DFT results

At the transition-state theory on HSE06-D3(BJ)//r²SCAN+rVV10 level, the reaction MoO2Br2 → MoO2Br* + Br* (opening one of the surface's Si-Si bonds) on Si(100)-(2×1), with one H on each dimer atom (1.18 nm² cell, gas at 10 Pa) (remark: r2SCAN+rVV10 missed its lab check on sticking probabilities; a lower path may exist; the product can fall back, so it assumes a further step that takes 1 s; with estimated vibrations) shows a log10(r_net / s⁻¹) per site at 150 °C, competing reactions neglected of -15.1, a log10(r_net / s⁻¹) per site at 250 °C, competing reactions neglected of -13.2, a log10(r_net / s⁻¹) per site at 350 °C, competing reactions neglected of -13.2 and a log10(r_net / s⁻¹) per site at 450 °C, competing reactions neglected of -13.2.
According to DFT (PBEsol), wurtzite GaN with Lu on 8.33% of the cation sites ((0001) film at 0% biaxial strain, one quasi-random Ga44Lu4N48 cell) (remark: not checked against measurements) has a κ⊥ (static, perpendicular to c, fixed strain) of 10.40 and an ε33^S (static) of 11.76.
According to r²SCAN-D4/SMD//B3LYP-D4, aqueous Sn-O scission with F⁻ as the etching species (Sn(OH)3-OSn(OH)3 cluster for SnO2) (6 additional explicit waters, etchant concentration 1 mol/L, via initial coordination of the entering group to the metal) (remark: this method missed its lab check; rough, as its top isn't a saddle; a lower path may exist; the metal has fewer neighbors than in many solids, so may react far more easily than its film; the metal may hold too few waters; ωB97M-V's barriers on metals are below measured ones; forms with a further bridge, which can be much lower, were left out) has an activation free energy at 25 °C (largest rise from the reactants or any earlier minimum) of 85.1 kJ/mol and a log10(k_Eyring/s⁻¹) per bond at 25 °C with 1 mol/L etchant of -2.1.
According to RPBE on rescaled r²SCAN geometries, an excess oxygen atom in a-Ta2N (one cell, most stable site, distances to neighboring Ta atoms 1.99, 2.14 and 2.36 Å, without ZPE correction) (remark: not checked against measurements; a most stable site has a host atom moved to another place, and a lower one may have been missed; a learned potential made the glass) has a solution energy per atom at the most stable site relative to triplet O2 gas of -3.35 eV.
According to harmonic transition-state theory on rev-vdW-DF2, the reaction Al(CH3CH(CH2)CH3)3I* + Cu* → Al(CH3CH(CH2)CH3)2I* + Cu(CH3CH(CH2)CH3)* on Al-terminated θ-CuAl2(001) (remark: this method missed its lab check on barriers; the saddle is only one stage's, and another may be higher; DFT didn't follow the whole path; the saddle is mainly another motion than the bond's breaking) has a log10 of the reverse reaction rate per site in s⁻¹ at unit coverages and 300 °C of 3.8.
At the rev-vdW-DF2//r²SCAN+rVV10 level, AlMe2Cl adsorbed on bare rutile SnO2(110) (non-dissociative adsorption, θ = 0.78 nm⁻²) (remark: not checked against measurements; depends on the slab's thickness; at best metastable, as a reacted form is lower in r2SCAN+rVV10) shows an adsorption energy with respect to 1/2 (AlMe2Cl)2(g) of -1.93 eV.
At the HSE06 on r²SCAN geometries level, an O atom (bonded to 1 In, 1 Ga and 1 Zn; 3.05 Å from the defect) at an O vacancy holding one H (charge -1; as H on metal; the missing O was bonded to 2 In, 1 Ga and 1 Zn; nearest metals Ga at 1.7 Å, Zn at 2.6 Å, In at 2.6 Å, In at 3.0 Å and Zn at 3.4 Å) in low-density amorphous InGaZnO4 (4.75 g/cm³) (remark: such values missed their lab check; a learned potential made the glass; it may ionize in a larger cell; metals trap two of the electrons, and in HSE06 such forms are almost never as stable as charge +1; includes a lasting rearrangement of the glass) shows a C_Q(¹⁷O) of 4.49 MHz.
According to harmonic transition-state theory on r²SCAN+rVV10//rev-vdW-DF2, the decomposition of chemisorbed or physisorbed SiClCH2CHCH2 to surface-bound SiCH2CHCH2 and Cl on Co/Si-terminated CoSi(100) (remark: the same calculation in rev-vdW-DF2 missed its lab check on barriers; close to its periodic image, so may depend on the cell's size; the slab's lower magnetic state isn't used) has a log10 of the rate constant of the forward reaction in s⁻¹ at 200 °C of 8.5, a log10 of the rate constant of the forward reaction in s⁻¹ at 300 °C of 9.3, a log10 of the rate constant of the forward reaction in s⁻¹ at 400 °C of 9.9 and a log10 of the reverse reaction rate per site in s⁻¹ at unit coverages and 300 °C of 11.9.
According to LAK, LuNi2Ge2 (lutetium nickel germanide) in I4/mmm (at the r2SCAN equilibrium geometry) has a product of bulk resistivity and electron mean free path for current along a, with constant mean free path of 12.2 ×10⁻¹⁶ Ω m², a ρ₀λ product along c (constant mean free path approximation) of 8.59 ×10⁻¹⁶ Ω m² and a ρλ product (constant mean free path, from the direction-averaged conductivity) of 10.7 ×10⁻¹⁶ Ω m².
According to DD-PBE0 on HSE06 geometries, a Co interstitial defect in baddeleyite-type HfO2 (charge state +1, S = 1, approximately Ci symmetry) has an integrated spin density summed over all Co sites of 1.91 electrons, an integrated spin density summed over all Hf sites of -0.05 electrons and an integrated spin density summed over all O sites of 0.15 electrons.
At the HSEsol level, a vacancy of C next to interstitial H in C in Fd-3m (in its lowest form at each charge) shows a transition level ε(+/0) measured from the VBM of 0.62 eV, a pressure coefficient of ε(+1/0) − EV of 1 meV/GPa and a pressure coefficient of the (+1/0) transition level relative to the conduction band, as depth below the CBM of 4 meV/GPa.
At the scalar-relativistic r²SCAN level, an isolated neutral V–Ir atom pair (lowest-energy electronic solution found) shows a HOMO eigenvalue at an interatomic distance of 0.3 Å of -4.51 eV, a HOMO eigenvalue at an interatomic distance of 0.35 Å of -4.95 eV, a HOMO eigenvalue at an interatomic distance of 0.4 Å of -4.71 eV, a HOMO eigenvalue at an interatomic distance of 0.45 Å of -3.25 eV, a HOMO eigenvalue at an interatomic distance of 0.5 Å of -3.40 eV and a HOMO eigenvalue at an interatomic distance of 0.6 Å of -2.82 eV.
According to DFT (PBEsol), anatase TiO2:Sc,Sb (1 Sc and 1 Sb at Ti sites, 8-formula-unit cell) (minimum-energy configuration among those tried, stress σ = 0, SG Cm, ideal anatase axes a ≤ b) (remark: not checked against measurements) has a lattice parameter a of 3.809 Å, a unit-cell edge length b of 3.814 Å, a unit-cell edge length c of 9.758 Å, a volume per f.u. of 35.43 Å³ and a maximum deviation of the cell angles from 90° of 0.1 deg.
According to r2SCAN meta-GGA, an O vacancy with 2 N in place of 2 O beside it near the interface of amorphous Al2O3 on amorphous InGaZnO4 (depth in a-InGaZnO4 = 6.4 Å, relative to interface 1) (remark: one site in one model; a metastable level in HSE06; the glass itself may hold the carrier; includes a wider rearrangement of the stack; an unsure charge correction; the same calculation in HSE06 missed its lab check) has an Et − Ev (+3/+2), a-InGaZnO4 of 1.27 eV.
According to harmonic transition-state theory on rev-vdW-DF2, *COOH → *CO2 + *H on TaSi2(10-12) (Si-terminated) (remark: this method missed its lab check on barriers; the surface itself rearranges) has a log10 of the reverse reaction rate per site in s⁻¹ at unit coverages and 300 °C of 6.0.
At the HSE06-D3(BJ)//r²SCAN+rVV10 level, the reaction Ga* + 3 F* + Hdmae(g) → Ga vacancy + GaF2(dmae)(g) + HF(g) (dmae = 2-dimethylaminoethoxide) at a top Ga atom (originally bonded to 3 F and 2 O) on surface-fluorinated β-Ga2O3(010), 11.6 F nm⁻² (1.37 nm² surface cell) (remark: r2SCAN+rVV10 missed its lab check on which materials etch; the surface is metastable, as it has a lower form) shows an overall reaction energy per atom removed of 3.33 eV.
At the harmonic transition-state theory on optB88-vdW//rev-vdW-DF2 level, the reaction SiCl* → Cl* + Si* on Ru/Si-terminated CsCl-type RuSi(110) (remark: the same calculation in rev-vdW-DF2 missed its lab check on barriers) shows a log10 of the rate constant of the forward reaction in s⁻¹ at 200 °C of 4.2, a log10 of the rate constant of the forward reaction in s⁻¹ at 300 °C of 5.7, a log10 of the rate constant of the forward reaction in s⁻¹ at 400 °C of 6.7 and a log10 of the reverse reaction rate per site in s⁻¹ at unit coverages and 300 °C of 11.5.
At the r²SCAN on r²SCAN+rVV10 geometries level, a free-standing (10-10) film of 6 cation layers cut from wurtzite (P63mc) GaN (2×1 cell, with 1 NH3 taken up on each face per 33 Å² cell) (remark: not checked against measurements; sensitive to the arrangement of H) shows a magnitude of the vacuum potential step across the slab of 0.00 eV.
At the ωB97M-V//PBE0-D3(BJ) level, the gas-phase reaction ZnH(OH) → ZnH + OH (remark: not checked against measurements) shows an enthalpy of bond dissociation at 298 K of 427.1 kJ/mol, a reaction free energy at 298 K and 1 bar of 386 kJ/mol, a reaction free energy at 500 K and 1 bar of 359 kJ/mol and a reaction free energy at 700 K and 1 bar of 331 kJ/mol.
At the r2SCAN meta-GGA level, an O atom (bonded to 1 In and 3 Zn; 3.94 Å from the defect) at interstitial H (charge +1; as a hydroxyl; nearest metals Zn at 2.3 Å, In at 2.3 Å, Zn at 2.4 Å, Ga at 2.7 Å and Zn at 3.0 Å) in a-InGaZnO (In:Ga:Zn = 2:1:3) (remark: such values missed their lab check; a learned potential made the glass) shows a C_Q(¹⁷O) of -3.03 MHz and a quadrupole asymmetry parameter η of 0.65.
At the RPBE on r²SCAN geometries level, vacancy-mediated Co diffusion in TaB2 (tantalum boride) in P6/mmm (Ta-site substitutional–vacancy pair, vacancy also on the Ta site) (remark: not checked against measurements; an upper bound; activation energies built on it missed their lab check) shows a migration energy in the (001) plane of 4.42 eV, an upper bound on the barrier to 3D long-range migration, Em of 6.55 eV and an energy of the highest solute–vacancy exchange transition state above the lowest-energy solute–vacancy pair of 1.07 eV.
At the ωB97M-V//ωB97X-D3(BJ) level, the reaction WCl3Br(g) + e⁻ → WCl2Br(g) + Cl⁻(g) (remark: not checked against measurements) shows a minimum energy thermochemically required for the reaction at 0 K of 0.23 eV.
At the r²SCAN + defect scattering theory level, a P interstitial defect in NiSi2 (nickel silicide) in Fm-3m (remark: not checked against measurements; the real crystal may never be dilute in its defects) shows a Δρ0/c in the dilute limit of 19.8 μΩ cm per at.%.
According to HSE06 hybrid DFT, Si on Ge's site next to a vacancy of Ge in rutile GeO2 in P42/mnm (in its lowest form at each charge) (remark: not checked against measurements) has a defect relaxation volume in charge state -2 at EF = E_VBM of 2.8 Å³ and a charge-state -2 relaxation volume, Fermi level pinned to the conduction band edge of -14.1 Å³.
According to r²SCAN+rVV10//PBE0-D3(BJ), the gas-phase reaction Ir(Me-amd)(CO)2 → Ir(CO)2 + Me-amd (Me-amd: N,N'-dimethylacetamidinate) (remark: not checked against measurements; spin-orbit coupling is treated only roughly) has a ΔrH(298 K) of 413.7 kJ/mol.
At the r2SCAN meta-GGA level, Ag on W's site in amorphous WN (mean over sites) (remark: not checked against measurements; a learned potential made the glass) shows an E_f of the substitutional defect relative to bulk Ag and bulk W of 2.20 eV.
According to HSE06 ΔSCF on r²SCAN+rVV10 geometries, a C atom (in C2H7OSi; bonded to 3 H and Si; one of 2 alike) of reacted SiMe3(OH) (split into C2H7OSi (on Al and O) and CH3 (on Al)) on bare α-Al2O3(0001) (coverage 0.73 per nm²) (remark: its lab check passed, but had no case like this; other products may be lower) has a C 1s BE (vs. E_vac of the adsorbate-free surface, one-point calibration to experiment) of 289.51 eV.
According to r²SCAN+rVV10, a C atom (bonded to O and 2 C) of intact adsorbed acetylacetone (enol) on Ir(111)-(2×2) with 0.25 ML of O in fcc sites (adsorbate coverage of 0.98 per nm²) (remark: a bond of the surface opens) has a length of the C–O bond of 1.24 Å, a shortest C–C bond length of 1.49 Å, a largest bond length d(C–C) of 1.50 Å and a height h above the top non-H atom of the adsorbate-free slab of 1.7 Å.
At the r²SCAN+rVV10 level, polar orthorhombic (Pca21) Hf0.5Zr0.5O2 with Mg on 3.12% of the cation sites and compensating vacancies on 1.56% of the O sites ((001) film at +2% biaxial strain, one quasi-random Zr16Hf15MgO63 cell) shows an effective CN of Mg of 5.1, a mean bond length of magnesium atoms of 2.090 Å, an effective CN of Hf of 6.6, a mean bond length of hafnium atoms of 2.139 Å, an effective CN of Zr of 6.5 and a mean bond length of zirconium atoms of 2.153 Å.
At the PBE0-D3(BJ)/SMD//B3LYP-D4 level, Ge-H oxidation of the Ge model cluster GeH(GeH3)(OH)-H by HO2⁻(aq) (3 additional explicit water molecules, 1 M etchant, single-step oxidation, alternative to the lowest pathway found) (remark: this method missed its lab check; ωB97M-V's barriers for Ge and SiGe are far above those from measured etch rates) shows an activation free energy at 25 °C (largest rise from the reactants or any earlier minimum) of 106.7 kJ/mol.
At the B3LYP-D4/C-PCM with no outer waters level, the aqueous species CoF2(OH)(H2O)⁻ (tetrahedral, quartet) shows a highest harmonic vibrational frequency of 3822 cm^-1.
At the LAK + Boltzmann transport with a constant mean free path level, BaCu8P4 in I4/m (r2SCAN structure) (remark: not checked against measurements) shows a Δρ⊥/ρ0 (orbital, averaged over three axes, Bλ = 100 T·nm) of 2.5 %, a Δρ⊥/ρ0 (orbital, averaged over three axes, Bλ = 1000 T·nm) of 50 %, an ordinary (orbital) longitudinal magnetoresistance averaged over three axes at a field–mean-free-path product of 100 T nm of 1.3 % and an ordinary (orbital) longitudinal magnetoresistance averaged over three axes at a field–mean-free-path product of 1000 T nm of 23 %.